Computed values

When the Zn-Al compound ZnAl3 (R-3m) is calculated with r²SCAN, the average Bader charge of Zn is -0.39 e and the average Bader charge of Al is 0.13 e.
We ran r²SCAN on the Ca-Ni-In compound CaNi2In9 (P6/mmm) and found that its average Bader charge of Ca is 1.40 e, its average Bader charge of Ni is -0.53 e and its average Bader charge of In is -0.04 e.
We ran r²SCAN on ordered W0.75Mo0.25 (P4/mmm) and found that its average Bader charge of W is -0.04 e and its average Bader charge of Mo is 0.13 e.
When CaInAlS4 (Cmcm) is calculated with r²SCAN, the average Bader charge of Ca is 1.55 e, the average Bader charge of In is 1.39 e, the average Bader charge of Al is 2.35 e and the average Bader charge of S is -1.32 e.
When the Y-Rh-Pt compound Y6Rh5Pt (Cmmm) is calculated with r²SCAN, the average Bader charge of Y is 1.64 e, the average Bader charge of Rh is -1.59 e and the average Bader charge of Pt is -1.85 e.
We ran r2SCAN+rVV10 on C13H8Br3NO (P-1) and found that its average Bader charge of C is 0.12 e, its average Bader charge of H is 0.15 e, its average Bader charge of O is -1.21 e, its average Bader charge of N is -1.34 e and its average Bader charge of Br is -0.07 e.
When CuBrCl (Cm) is calculated with r2SCAN+U+rVV10, the average Bader charge of Cu is 0.90 e, the average Bader charge of Br is -0.38 e and the average Bader charge of Cl is -0.52 e.
When the beryllium iron fluoride Be2FeF6 (C2/c) is calculated with r2SCAN+U, the average Bader charge of Be is 1.79 e, the average Bader charge of Fe is 1.63 e and the average Bader charge of F is -0.87 e.
We ran r²SCAN on the yttrium iridium silicide Y3Ir2Si3 (Cmcm) and found that its average Bader charge of Y is 1.65 e, its average Bader charge of Ir is -1.83 e and its average Bader charge of Si is -0.43 e.
When ordered PtGe0.5Si0.5 (Pmc21) is calculated with r²SCAN, the average Bader charge of Pt is -0.88 e, the average Bader charge of Ge is 0.66 e and the average Bader charge of Si is 1.11 e.
We ran r²SCAN on the lanthanum yttrium manganese silicide LaY3Mn4Si4 (P4mm) and found that its average Bader charge of La is 1.17 e, its average Bader charge of Y is 1.50 e, its average Bader charge of Mn is 0.31 e and its average Bader charge of Si is -1.73 e.
When the Pt-Cu-Ga compound Pt4Cu3Ga (I4/mmm) is calculated with r²SCAN, the average Bader charge of Pt is -0.52 e, the average Bader charge of Cu is 0.39 e and the average Bader charge of Ga is 0.93 e.
We ran r²SCAN on PtIn5 (P21/m) and found that its average Bader charge of Pt is -1.32 e and its average Bader charge of In is 0.26 e.
When Pb2UO2(PO4)2 (P-1) is calculated with r²SCAN, the average Bader charge of Pb is 1.54 e, the average Bader charge of U is 3.10 e, the average Bader charge of P is 3.87 e and the average Bader charge of O is -1.39 e.
When the Mg-Zr-Rh compound MgZr2Rh2 (P4/mbm) is calculated with r²SCAN, the average Bader charge of Mg is 1.39 e, the average Bader charge of Zr is 1.49 e and the average Bader charge of Rh is -2.19 e.
We ran r²SCAN on the niobium gallium carbide Nb4GaC3 (P63/mmc) and found that its average Bader charge of Nb is 1.55 e, its average Bader charge of Ga is -0.66 e and its average Bader charge of C is -1.84 e.